When a Rh monomer on bare InAs(110) is calculated with r2SCAN+rVV10 (remark: this method missed its lab check on metal adatoms; the adatom is metastable, as it's lower once it enters or rearranges the surface; it lies within the top layers, so is no ordinary adatom), the ΔE_ads from the free atom (negative = exothermic) is -4.136 eV. We ran rev-vdW-DF2 on the reaction Al(Me-amd)(CH3)* → Al(CH3)* + Me-amd* on Ru(0001) (Me-amd: N,N'-dimethylacetamidinate) (remark: this method missed its lab check) and found that its reaction barrier measured from the adsorbed reactant is 0.38 eV. When the reaction [C4H12NSi]H* + MoCl5 → [C4H12NSi]MoCl4* + HCl at a full inhibitor layer of bis(dimethylamino)dimethylsilane (bound by SiMe2(NMe2)2 + 2 H* → SiC4H13N* + C2H7N; 2.0 per nm²), less one molecule per cell, on amorphous WO3 with an OH density of 4.1 nm⁻², as a model of native W oxide (1.46 nm² cell, gas at 10 Pa) is calculated with transition-state theory on HSE06-D3(BJ)//r2SCAN+rVV10 (remark: not checked against measurements; from a constrained structure, not a true saddle; one patch of a glass that a learned potential made; with estimated vibrations), the log10 of the net rate per site in s⁻¹ at 250 °C, ignoring competing reactions is -19.7, the log10 of the net rate per site in s⁻¹ at 400 °C, ignoring competing reactions is -12.7 and the log10 of the net rate per site in s⁻¹ at 550 °C, ignoring competing reactions is -10.1. We ran transition-state theory on r2SCAN+rVV10 on the reaction Si-Si + NH3 → Si-NH2 + H-Si of one molecule with one Si-Si bond in hydrogenated amorphous silicon carbide (a-SiC:H, 42 at.% H, Si40C44H60 cell) (at one 2.47 Å bond picked for a low transition state, with the attacked Si bonded to 3 C and 1 Si, and the leaving Si to 3 C and 1 Si at angles of 101°, 110° and 119° to the bond) (remark: not checked against measurements; the glass is a bond-switching model; no tunnelling or back reaction) and found that its log10 prefactor (s⁻¹, incl. ZPE term, 900 °C) is 13.3. We ran r2SCAN+rVV10 on TiO2 (α-PbO2 prototype, 8 f.u.) with 1 Sc-for-Ti and 1 P-for-Ti substitutions (lowest arrangement found, stress-free, space group P1) (remark: not checked against measurements; the α-PbO2-type cell is partly reconstructed; the α-PbO2-type cell's phonons weren't tested) and found that its mean Ti–X distance (X = bonded atom) is 1.920 Å, its CN_eff(Ti) is 5, its mean P–X distance (X = bonded atom) is 1.562 Å, its CN_eff(P) is 4, its mean Sc–X distance (X = bonded atom) is 2.111 Å and its CN_eff(Sc) is 5.6. When a Ga atom (bonded to 4 O; 3.13 Å from the defect) at interstitial H (charge -1; as H on metal; nearest metals Zn at 1.7 Å, Zn at 1.9 Å, In at 2.2 Å, Ga at 2.7 Å and Ga at 3.1 Å) in amorphous InGaZnO4 (cooled at 3 K/ps) is calculated with r²SCAN (remark: not checked against measurements; a learned potential made the glass; usually not the lowest form at this charge; includes a lasting rearrangement of the glass; without the cell's charged background, about 0.2 eV higher per unit of positive charge; with the core hole its sign may differ), the initial-state ΔBE(Ga 1s) vs. the Ga mean in the defect-free film is -0.33 eV and the initial-state contribution to the Ga 1s binding energy shift, referenced to the same atom with no defect present is 0.11 eV. When the process e⁻ + W(NH2)3 → W(NH2)2 + NH2⁻ (dissociative attachment, gas phase) is calculated with r2SCAN-D4//ωB97X-D3(BJ) (remark: not checked against measurements; a ground state's spin is unsure), the thermochemical onset at 0 K is 3.50 eV. We ran PBE0-D3(BJ) on gaseous Mn(SiH3)(CO)5 and found that its dipole moment of the molecule, μ is 0.74 D, its energy of the highest-lying occupied molecular orbital is -7.92 eV, its calculated ε_LUMO − ε_HOMO is 6.70 eV, its zero-point energy (ZPE) is 182.5 kJ mol⁻¹, its standard absolute molar entropy, 298 K is 500 J/(mol K) and its wavenumber of the strongest IR-active mode in the harmonic approximation is 2117 1/cm. We ran ωB97X-D3(BJ) on gaseous Hf(OMe) (name: methoxohafnium) and found that its Hf–O separation is 1.874 Å. We ran PBEsol on r2SCAN geometries on interstitial cobalt diffusion in ZrB2 in No. 191 (remark: not checked against measurements) and found that its barrier to migration parallel to the (001) plane is 1.31 eV, its 3D migration barrier is 1.66 eV, its ΔE (true interstitial − most stable form, on a host atom's site) is 0.75 eV and its activation energy for migration as a true interstitial, with no stop on a host atom's site is 0.57 eV. We ran rev-vdW-DF2 on CH2OH adsorbed on Rh(211) and found that its shortest C–Rh bond length between adsorbate and surface is 2.04 Å, its shortest O–Rh bond length between adsorbate and surface is 2.23 Å, its C–H bond length in the adsorbate is 1.10 Å, its C–O bond length in the adsorbate is 1.44 Å and its O–H bond length in the adsorbate is 0.99 Å. We ran ωB97M-V//r2SCAN+rVV10 on SiMe4 adsorbed on amorphous SiO2 with 4.1 Si-CH3 per nm² (coverage 0.69 per nm², intact) (remark: not checked against measurements; one small patch, and a learned potential made the glass) and found that its adsorbate binding energy Eb (more negative = stronger binding) is -0.42 eV.